Calculated properties

Compound	Symmetry	System	Functional	Remark	Result
MgRhPdZn intermetallic	F-43m	-	r²SCAN	-	density of states within about 0.2 eV of the Fermi level 0.294 states/eV per atom; mean Fermi velocity 6.938 10⁵ m/s
AgZrRuRh intermetallic	F-43m	at the lattice parameters of MgZrRuRh	HSEsol	-	density of states within about 0.2 eV of the Fermi level 0.824 states/eV per atom; mean Fermi velocity 3.689 10⁵ m/s
PtRh2Zn intermetallic	Cmmm	-	SCAN+rVV10	-	density of states within about 0.2 eV of the Fermi level 0.801 states/eV per atom; mean Fermi velocity 4.809 10⁵ m/s
LaZrCu2Ga2 intermetallic	P-6m2	-	WC	-	density of states within about 0.2 eV of the Fermi level 0.938 states/eV per atom
ZrNbV4	F-43m	-	r2SCAN+SOC	-	density of states within about 0.2 eV of the Fermi level 1.810 states/eV per atom
SrAuZn2Ga intermetallic	Imm2	at the lattice parameters of SrCuZn2Ga	GGA-PBEsol	-	density of states within about 0.2 eV of the Fermi level 0.462 states/eV per atom; Drude plasma energy (mean over directions) 5.676 eV; resistivity times mean free path, ρλ (mean over directions) 11.92 10⁻¹⁶ Ω m²
platinum nickel selenide (PtNiSe4)	P2/m	at the lattice parameters of PtNiS4	rVV10	-	density of states within about 0.2 eV of the Fermi level 0.491 states/eV per atom
VNb intermetallic	P4/nmm	-	revTPSS	-	density of states within about 0.2 eV of the Fermi level 1.512 states/eV per atom; mean Fermi velocity 3.920 10⁵ m/s
CeFeGe3	I4mm	-2% uniaxial strain along [001]	rev-vdW-DF2	doubtful: the average over energy may be far from the value at the Fermi level itself, and can even change the other way	density of states within about 0.2 eV of the Fermi level 1.569 states/eV per atom
ZrTi2Al2 intermetallic	P4/mbm	-	r2SCAN+SOC	-	density of states within about 0.2 eV of the Fermi level 1.000 states/eV per atom
niobium silicide (NbSi)	Cmcm	at the lattice parameters of ZrSi	N12-SX	-	density of states within about 0.2 eV of the Fermi level 0.461 states/eV per atom; mean Fermi velocity 6.096 10⁵ m/s
indium carbide (In4C3)	R-3m	-	BLYP	-	density of states within about 0.2 eV of the Fermi level 0.083 states/eV per atom
Cl2Fe2OS2Sr2	I4/mmm	uniaxial strain ε = +1% along [001]	GGA-PBEsol	-	density of states within about 0.2 eV of the Fermi level 0.410 states/eV per atom; spin polarisation near the Fermi level -66.77 %; largest spin moment on one atom 3.350 μB; energy relative to the unstrained cell 0.449 meV/atom; uniaxial stress, positive in tension 0.835 GPa
GeSiW	F222	-	LAK	-	density of states within about 0.2 eV of the Fermi level 0.336 states/eV per atom
ErAuCu4 intermetallic	F-43m	-	PBEsol+SOC	-	density of states within about 0.2 eV of the Fermi level 1.451 states/eV per atom; largest spin moment on one atom 2.433 μB; largest orbital moment on one atom, in size 3.824 μB
Al2In3P4Sb	R3m	+1.5% isotropic strain within the (0001) plane	GGA-PBEsol	-	density of states within about 0.2 eV of the Fermi level 0.043 states/eV per atom; energy relative to the unstrained cell 4.222 meV/atom; mean in-plane stress, positive in tension 1.833 GPa